First-principles data

## ordered RuBr0.5Cl2.5 [Pmmn, orthorhombic]
r2SCAN+rVV10 results
net magnetization: 0.046 T
spin polarization P at the Fermi energy: -61 %